Calculated properties

Q: What does r2SCAN give for AgLiS (Fddd)?
A: The m*_DOS (electrons) is 0.29 m_e, the conduction-band effective DOS at 300 K is 3.9e+18 cm^-3, the spacing of the two lowest CBs is 0.50 eV, the hole effective mass mp* is 0.61 m_e, the density of states effective mass of holes is 1.3 m_e and the effective valence band density of states (300 K) is 3.6e+19 cm^-3.

Task: estimate the r2SCAN result for MnRbAsO (Pmc21).
Answer: m*_DOS (electrons) 2.3 m_e, conduction-band effective DOS at 300 K 8.9e+19 cm^-3, energy difference from the first conduction band to the next with the same spin 0.02 eV, hole effective mass mp* 0.77 m_e, density of states effective mass of holes 3.6 m_e and effective valence band density of states (300 K) 1.7e+20 cm^-3

Q: What does r2SCAN+rVV10 give for ZrKSe2F (P21/m)?
A: The m*_DOS (electrons) is 3.4 m_e, the conduction-band effective DOS at 300 K is 1.6e+20 cm^-3, the spacing of the two lowest CBs is 0.25 eV, the hole effective mass mp* is 0.48 m_e, the density of states effective mass of holes is 1.8 m_e and the effective valence band density of states (300 K) is 6.1e+19 cm^-3.

Task: estimate the r2SCAN result for PtK2F6 (P-3m1).
Answer: m*_DOS (electrons) 13 m_e, conduction-band effective DOS at 300 K 1.1e+21 cm^-3, spacing of the two lowest CBs 0.11 eV, hole effective mass mp* 8.1 m_e, density of states effective mass of holes 19 m_e and effective valence band density of states (300 K) 2e+21 cm^-3

Q: What does r2SCAN give for NbTaPbO6 (P-31c)?
A: The m*_DOS (electrons) is 2.7 m_e, the conduction-band effective DOS at 300 K is 1.1e+20 cm^-3, the spacing of the two lowest CBs is 0.10 eV, the hole effective mass mp* is 0.69 m_e, the density of states effective mass of holes is 0.68 m_e and the effective valence band density of states (300 K) is 1.4e+19 cm^-3.

Q: What does r2SCAN+rVV10 give for C10H8N2S2 (P21/c)?
A: The m*_DOS (electrons) is 3.5 m_e, the conduction-band effective DOS at 300 K is 1.7e+20 cm^-3, the spacing of the two lowest CBs is 0.00 eV, the hole effective mass mp* is 1.7 m_e, the density of states effective mass of holes is 3.0 m_e and the effective valence band density of states (300 K) is 1.3e+20 cm^-3.

Q: What does r2SCAN give for Rb3TcF8 (P63mc)?
A: The m*_DOS (electrons) is 21 m_e, the conduction-band effective DOS at 300 K is 2.4e+21 cm^-3, the energy difference from the first conduction band to the next with the same spin is 0.04 eV, the density of states effective mass of holes is 29 m_e, the effective valence band density of states (300 K) is 4e+21 cm^-3 and the energy separation to the next valence band of the same spin is 0.00 eV.

Q: What does r2SCAN give for InBeRbF4 (P21/m)?
A: The m*_DOS (electrons) is 2.3 m_e, the conduction-band effective DOS at 300 K is 8.6e+19 cm^-3, the spacing of the two lowest CBs is 0.63 eV, the hole effective mass mp* is 1.3 m_e, the density of states effective mass of holes is 3.0 m_e and the effective valence band density of states (300 K) is 1.3e+20 cm^-3.

Task: estimate the r2SCAN+U+rVV10 result for TiPbKCl6 (Cc).
Answer: m*_DOS (electrons) 11 m_e, conduction-band effective DOS at 300 K 8.8e+20 cm^-3, energy difference from the first conduction band to the next with the same spin 0.00 eV, spin splitting between the conduction band edges 0.53 eV, hole effective mass mp* 12 m_e and density of states effective mass of holes 10 m_e

Task: estimate the r2SCAN+rVV10 result for UO2(C2O4)·3H2O (P21/c).
Answer: m*_DOS (electrons) 39 m_e, conduction-band effective DOS at 300 K 6.1e+21 cm^-3, spacing of the two lowest CBs 0.00 eV, hole effective mass mp* 3.6 m_e, density of states effective mass of holes 5.0 m_e and effective valence band density of states (300 K) 2.8e+20 cm^-3

Task: estimate the r2SCAN+U result for IrMnCa2O6 (P21/m).
Answer: m*_DOS (electrons) 3.1 m_e, conduction-band effective DOS at 300 K 1.4e+20 cm^-3, energy difference from the first conduction band to the next with the same spin 0.00 eV, spin splitting between the conduction band edges 1.67 eV, hole effective mass mp* 0.91 m_e and density of states effective mass of holes 2.6 m_e

Task: estimate the r2SCAN+rVV10 result for Cs2Br5Cl12 (C2/m).
Answer: m*_DOS (electrons) 7.3 m_e, conduction-band effective DOS at 300 K 5e+20 cm^-3, energy difference from the first conduction band to the next with the same spin 2.36 eV, hole effective mass mp* 13 m_e, density of states effective mass of holes 12 m_e and effective valence band density of states (300 K) 1.1e+21 cm^-3

Q: What does r2SCAN give for ordered BaHf0.5Zr0.5N2 (P4mm)?
A: The m*_DOS (electrons) is 1.0 m_e, the conduction-band effective DOS at 300 K is 2.6e+19 cm^-3, the spacing of the two lowest CBs is 0.23 eV, the hole effective mass mp* is 0.67 m_e, the density of states effective mass of holes is 2.0 m_e and the effective valence band density of states (300 K) is 7.3e+19 cm^-3.

Q: What does r2SCAN give for CsSr4(BO3)3 (Ama2)?
A: The m*_DOS (electrons) is 2.9 m_e, the conduction-band effective DOS at 300 K is 1.2e+20 cm^-3, the spacing of the two lowest CBs is 0.11 eV, the hole effective mass mp* is 8.9 m_e, the density of states effective mass of holes is 8.5 m_e and the effective valence band density of states (300 K) is 6.2e+20 cm^-3.

Q: What does r2SCAN give for Zr2ThCa3N6 (C2/m)?
A: The m*_DOS (electrons) is 0.63 m_e, the conduction-band effective DOS at 300 K is 1.3e+19 cm^-3, the spacing of the two lowest CBs is 1.04 eV, the hole effective mass mp* is 1.0 m_e, the density of states effective mass of holes is 1.4 m_e and the effective valence band density of states (300 K) is 4.1e+19 cm^-3.

Q: What does r2SCAN give for Cu2K2TeO6 (C2/m)?
A: The m*_DOS (electrons) is 16 m_e, the conduction-band effective DOS at 300 K is 1.6e+21 cm^-3, the energy difference from the first conduction band to the next with the same spin is 0.08 eV, the hole effective mass mp* is 6.1 m_e, the density of states effective mass of holes is 14 m_e and the effective valence band density of states (300 K) is 1.2e+21 cm^-3.

Q: What does r2SCAN+rVV10 give for CsBiSnTe3 (P21/m)?
A: The m*_DOS (electrons) is 0.82 m_e, the conduction-band effective DOS at 300 K is 1.9e+19 cm^-3, the spacing of the two lowest CBs is 0.30 eV, the hole effective mass mp* is 0.75 m_e, the density of states effective mass of holes is 2.0 m_e and the effective valence band density of states (300 K) is 7.1e+19 cm^-3.

Task: estimate the r2SCAN result for MgCa2Li4Si2N6 (C2/m).
Answer: m*_DOS (electrons) 1.1 m_e, conduction-band effective DOS at 300 K 2.9e+19 cm^-3, spacing of the two lowest CBs 0.44 eV, hole effective mass mp* 2.2 m_e, density of states effective mass of holes 3.9 m_e and effective valence band density of states (300 K) 1.9e+20 cm^-3

Q: What does r2SCAN give for Ti4YLa3O14 (R-3m)?
A: The m*_DOS (electrons) is 1.8 m_e, the conduction-band effective DOS at 300 K is 6e+19 cm^-3, the spacing of the two lowest CBs is 0.00 eV, the hole effective mass mp* is 1.4 m_e, the density of states effective mass of holes is 3.3 m_e and the effective valence band density of states (300 K) is 1.5e+20 cm^-3.

Task: estimate the r2SCAN+rVV10 result for C13H13ClN2OS (P-1).
Answer: m*_DOS (electrons) 8.8 m_e, conduction-band effective DOS at 300 K 6.6e+20 cm^-3, spacing of the two lowest CBs 0.03 eV, hole effective mass mp* 5.2 m_e, density of states effective mass of holes 7.1 m_e and effective valence band density of states (300 K) 4.8e+20 cm^-3

Q: What does r2SCAN+rVV10 give for CaKRb2Br5 (Immm)?
A: The m*_DOS (electrons) is 0.43 m_e, the conduction-band effective DOS at 300 K is 7e+18 cm^-3, the spacing of the two lowest CBs is 1.09 eV, the hole effective mass mp* is 1.8 m_e, the density of states effective mass of holes is 7.0 m_e and the effective valence band density of states (300 K) is 4.6e+20 cm^-3.

Task: estimate the r2SCAN+rVV10 result for CsTiPo2 (C2/c).
Answer: m*_DOS (electrons) 5.2 m_e, conduction-band effective DOS at 300 K 2.9e+20 cm^-3, energy difference from the first conduction band to the next with the same spin 0.27 eV, hole effective mass mp* 8.9 m_e, density of states effective mass of holes 13 m_e and effective valence band density of states (300 K) 1.2e+21 cm^-3

Task: estimate the r2SCAN result for Ag2F5 (P-1).
Answer: m*_DOS (electrons) 1.9 m_e, conduction-band effective DOS at 300 K 6.4e+19 cm^-3, energy difference from the first conduction band to the next with the same spin 0.23 eV, spin splitting between the conduction band edges 0.10 eV, hole effective mass mp* 2.8 m_e and density of states effective mass of holes 2.1 m_e

Q: What does r2SCAN give for HgPb2F6 (Immm)?
A: The m*_DOS (electrons) is 2.0 m_e, the conduction-band effective DOS at 300 K is 7.1e+19 cm^-3, the spacing of the two lowest CBs is 2.31 eV, the hole effective mass mp* is 5.9 m_e, the density of states effective mass of holes is 13 m_e and the effective valence band density of states (300 K) is 1.2e+21 cm^-3.